First-principles data

the reaction BO* → B* + O* on Al-terminated γ-TiAl(110) was studied in rev-vdW-DF2 (remark: not checked against measurements), where its reaction energy (each species adsorbed separately) equals -0.30 eV.

Within HISS, F on O's site in amorphous In-Ga-Zn oxide (In:Ga:Zn = 5:1:3) (mean over sites, Fermi level at the conduction band minimum, against ½F2 and ½O2) (remark: a learned potential made the glass; not checked against measurements; some sites trap no further electrons) is found to have a formation energy (charge +1) of -0.90 eV.

Within r2SCAN, hexagonal ZnO (P63mc) with Ta substituting for 2.78% of the Zn atoms (1.2×10²¹ cm⁻³) (periodic array of neutral dopants, at the undoped r2SCAN lattice, second-lowest competing form, site symmetry 3m) (remark: not checked against measurements) is found to have an energy relative to the preferred form with site symmetry 3m of 0.68 eV, a mean nearest-neighbor distance of Ta of 1.878 Å, a shortest nearest-neighbor distance of Ta of 1.874 Å, a longest nearest-neighbor distance of Ta of 1.879 Å and a displacement of Ta from the lattice site of 0.11 Å.

MoOCl4 adsorbed on a full inhibitor layer of ethanol (bound by EtOH → C2H5O* + ½ H2; 5.9 per nm²), less one molecule per cell, on Mo (110), bare (1.54 nm² supercell) was studied in transition-state theory on r²SCAN+rVV10 (remark: not checked against measurements; the adsorbed precursor is ionized, so this holds only at about one per cell; the reference layer relaxed to a lower form; with estimated vibrations), where its Arrhenius activation energy of molecular desorption (400 °C) equals 2.82 eV, its log10 of the prefactor of molecular desorption in s⁻¹ (400 °C) equals 16.6, its log10 of the rate constant of molecular desorption in s⁻¹ (250 °C) equals -10.6, its log10 of the rate constant of molecular desorption in s⁻¹ (400 °C) equals -4.5 and its log10 of the rate constant of molecular desorption in s⁻¹ (550 °C) equals -0.7.

Within HSE06 on r²SCAN+rVV10 geometries, halite-type GaN with erbium replacing 50% of the host cations (σ = 0, single SQS configuration, Ga24Er24N48) (remark: not checked against measurements; 4f levels left out) is found to have a highest filled level relative to the wurtzite phase's (aligned at the anions) of 0.59 eV and a lowest empty level relative to the wurtzite phase's (aligned at the anions) of 0.03 eV.

Within rev-vdW-DF2, C2H5 adsorbed on bare Cu(111) (coverage 1.14 per nm², intact) is found to have a shortest bond from adsorbate C to surface Cu of 2.15 Å.

the first activated complex formed as NH3 breaks the Si–N bond of Si(NH2)3–NHSiH3 (a cluster mimicking silicon nitride) in aqueous medium (3 further explicit waters, etchant at 1 mol/L, associative path; at this point: Si-N forms) was studied in ωB97M-V/SMD//B3LYP-D4, where its Si-N Wiberg bond order (bond to the leaving group) equals 0.76, its intrinsic atomic orbital charge on the central Si equals 1.70 e, its intrinsic atomic orbital charge on the leaving N equals -1.18 e and its Si-N Wiberg bond order (forming bond) equals 0.18.

Within optB88-vdW//r²SCAN+rVV10, the reaction O-H* + Ru(cymene)(chd) → O-Ru(cymene)(chd·H)* (Ru(cymene)(chd) = (1,3-cyclohexadiene)(p-cymene)ruthenium) on amorphous SiO2 with 4.1 OH/nm² (1.45 nm² supercell) (remark: r2SCAN+rVV10 missed its lab check on barriers; a lower path may exist; one patch of a glass that a learned potential made; the saddle may be that of another motion; the slab has a lower form) is found to have an activation barrier (from the adsorbed state) of 0.58 eV and a transition-state energy (relative to the separated reactants) of -0.99 eV.

an adlayer of CH3C on Ni(111) (0.85 nm² cell) was studied in r²SCAN+rVV10//rev-vdW-DF2 (remark: not checked against measurements), where its mean formation energy per adsorbate (10.6 per nm², against CH4(g) and H2(g)) equals 2.04 eV.

the second reaction intermediate for Si–N bond cleavage by H3PO4 in the silicon nitride cluster model Si(NH2)2F-NHSiH3 in aqueous solution (6 further explicit waters, etchant at 1 mol/L, associative path; at this point: adduct) was studied in B3LYP-D4/C-PCM, where its Si-N distance (bond to the leaving group) equals 1.711 Å, its Si-O distance (new bond) equals 1.657 Å and its angle between the new bond and the bond to the leaving group equals 119 degrees.

An In atom (bonded to 6 O; to 5 O without the defect; 3.70 Å from the defect) at an O vacancy holding one H (charge -1; as H on metal; the missing O was bonded to 1 In, 2 Ga and 1 Zn; nearest metals Ga at 1.8 Å, Ga at 2.1 Å, In at 2.3 Å, Zn at 2.4 Å and In at 3.7 Å) in amorphous form of InGaZnO4 was studied in LAK on r²SCAN geometries (remark: such values missed their lab check, which had only other elements; a learned potential made the glass; metals trap two of the electrons, and in HSE06 such forms are almost never as stable as charge +1), where its quadrupole coupling C_Q of ¹¹⁵In equals -267 MHz.

pseudomorphic Zn/Ir(100) was studied in PBEsol (remark: the same calculation in r2SCAN+rVV10 missed its lab check on wetting), where its energy per atom to add monolayer 1 from the unstrained bulk metal (negative if it wets) equals -1.10 eV, its energy per atom to add monolayer 2 from the unstrained bulk metal equals 0.05 eV, its energy per atom to add monolayer 3 from the unstrained bulk metal equals 0.02 eV, its change in surface energy from the first monolayer, against the bulk metal equals -2.40 J/m², its binding energy per atom of the first monolayer against free atoms (positive if bound) equals 2.68 eV and its energy per atom to bury the first monolayer under the substrate's top layer equals 1.11 eV.

a regular As-As bond with added F near the interface of Al2O3 on As-terminated In0.5Ga0.5As(001) (top interface Al2O3/In0.5Ga0.5As(001) with As termination, no. 1, 1.2 Å on the In0.5Ga0.5As side) was studied in HSE06 (remark: one site in one model; the passivant doesn't stay bonded at the defect; includes a wider rearrangement of the stack; not checked against measurements), where its passivation reaction energy (negative if exothermic) exchanging atoms with F2 molecules (Fermi level at mid-gap of In0.5Ga0.5As) equals -4.34 eV and its passivation reaction energy (negative if exothermic) from HF, releasing 1/2 H2 (Fermi level at mid-gap of In0.5Ga0.5As) equals -1.43 eV.

Within r²SCAN+rVV10//rev-vdW-DF2, the reaction Al(Me-amd)(CH3)2* → Al(Me-amd)(CH3)* + CH3* on Co(0001) (Me-amd: N,N'-dimethylacetamidinate) (remark: the same calculation in rev-vdW-DF2 missed its lab check; an earlier saddle may be higher; only an estimate, as no saddle converged) is found to have an activation barrier from the adsorbed reactant of 0.54 eV and an energy of the transition state relative to the gas-phase reactant of -1.36 eV.

Within r2SCAN, the indium-hydrogen pair (In_Ga–H_i) in β-gallium(III) oxide (space group C2/m) (charge +1, at a 6-fold site of Ga, C1 symmetry, local vibrational mode: the highest of 3, mainly a stretch of O-H) (remark: rough, as the stretch pulls hard on its neighbours) is found to have an isotope shift of the harmonic wavenumber (D in place of the defect's H) of -847.4 cm-1, a harmonic H/D wavenumber ratio (D in place of the defect's H) of 1.372 and an isotope shift of the harmonic wavenumber (¹⁸O in place of ¹⁶O at an O 1.00 Å from the defect's H) of -10.5 cm-1.

Within r2SCAN, Ir on Ge's site in diamond-cubic Ge (space group Fd-3m) is found to have a distance from the Ir atom to its nearest neighbour, Ge (charge +1) of 2.40 Å, a displacement of the Ir atom from the lattice site (charge +1) of 0.07 Å, a distance from the Ir atom to its nearest neighbour, Ge (charge -1) of 2.34 Å and a displacement of the Ir atom from the lattice site (charge -1) of 0.21 Å.

Within r²SCAN on r²SCAN+rVV10 geometries, a surface Si atom (bonded to 3 N, and to Si of the adsorbate; 1.4 Å below the adsorbate-free surface's top heavy atom) beside reacted SiCl2 (turned into Cl2H2NSi (with NH2 from the slab, on Si)) on (0001) surface of β-Si3N4 with NH2 and NH coverages of 6.0 and 6.0 nm⁻² (0.67 nm⁻² coverage) (remark: other products may be lower) is found to have a Bader charge of Si (ground state) of 2.73 e and a Bader charge of Si (with the core hole, counting its charge) of 1.98 e.

Within LAK, ZrBi2 (space group Pnnm) (r2SCAN structure, axes c < a < b) (remark: without dispersion, so weakly bound layers or chains may lie too far apart) is found to have a ballistic conductance per area (across the (111) plane) of 0.0926 ×10¹⁵ S/m².

Within r2SCAN, a Zn atom (bonded to 4 O; 3.98 Å from the defect) at an O vacancy (charge 0; the missing O was bonded to 2 Ga and 1 Zn; nearest metals Ga at 1.4 Å, Ga at 1.6 Å, Zn at 1.7 Å, Ga at 3.1 Å and Ga at 3.5 Å) in amorphous 1:1:4 indium-gallium-zinc oxide (remark: such values missed their lab check; a learned potential made the glass) is found to have a quadrupole coupling C_Q of ⁶⁷Zn of 14.8 MHz and a field-gradient asymmetry η of 0.28.

Within r²SCAN+SOC, Ti2SnC MAX phase (space group P63/mmc) (remark: not checked against measurements) is found to have a ballistic conductance per area (across the (0001) plane) of 0.307 ×10¹⁵ S/m², a ballistic conductance per area (across the (10-10) plane) of 0.638 ×10¹⁵ S/m², a ballistic conductance per area (across the (11-20) plane) of 0.639 ×10¹⁵ S/m², a ballistic conductance per area (across the (10-11) plane) of 0.640 ×10¹⁵ S/m² and a ballistic conductance per area (mean over all planes) of 0.568 ×10¹⁵ S/m².

Within rev-vdW-DF2//r²SCAN+rVV10, the reaction HfCp(NMe2)3 → C11H22HfN3* + H* (by C-H scission; HfCp(NMe2)3 = (cyclopentadienyl)tris(dimethylamido)hafnium) at a full inhibitor layer of iodoethane (bound by EtI → C2H4* + I* + ½ H2; 2.7 per nm²), less one molecule per cell, on W (110), bare (1.48 nm² supercell) (remark: not checked against measurements; the inhibitors move aside, over an unknown barrier; the reference layer relaxed to a lower form) is found to have a reaction energy (from the separated reactants to the adsorbed products) of -1.62 eV.

A Ga atom (neighbours O at 1.81, 1.82, 1.83 and 1.93 Å; nearest metal Ga at 3.05 Å; 2.53 Å from the defect) at interstitial H (charge +1; as a hydroxyl; nearest metals Ga at 2.5 Å, In at 2.7 Å, Ga at 2.9 Å, Ga at 3.2 Å and In at 3.2 Å) in amorphous In-Ga mixed oxide with a molar In-to-Ga ratio of 3:1 was studied in HSE06 ΔSCF on r²SCAN geometries (remark: not checked against measurements; a learned potential made the glass; without the cell's charged background, about 0.2 eV higher per unit of positive charge), where its core-level Ga 2p binding-energy shift (relative to its element's mean in the defect-free film) equals 0.23 eV.

a C vacancy near the interface of SiO2 on the polar faces of 4H-SiC (3.1 Å into the 4H-SiC from interface 2, the C face, (000-1), of 4H-SiC against SiO2, at a site bonded to 4 Si) was studied in HSE06 (remark: one site in one model), where its net spin moment (charge state -2) equals 0.00 μB and its shortest distance across the vacancy, Si-Si (charge state -2) equals 2.65 Å.

An O atom (bonded to 3 In and 1 Zn; 2.99 Å from the defect) at interstitial H (charge -1; as a hydroxyl; nearest metals Zn at 2.5 Å, In at 2.5 Å, In at 2.5 Å, In at 2.7 Å and Zn at 2.9 Å) in amorphous 4:2:3 indium-gallium-zinc oxide was studied in r2SCAN (remark: not checked against measurements; a learned potential made the glass; it may ionize in a larger cell; metals trap two of the electrons, and in HSE06 such forms are almost never as stable as charge +1; without the cell's charged background, about 0.2 eV higher per unit of positive charge; with the core hole its sign may differ), where its initial-state O 1s binding-energy shift (relative to its element's mean in the defect-free film) equals 0.20 eV and its initial-state O 1s binding-energy shift (relative to the same atom without the defect) equals 0.00 eV.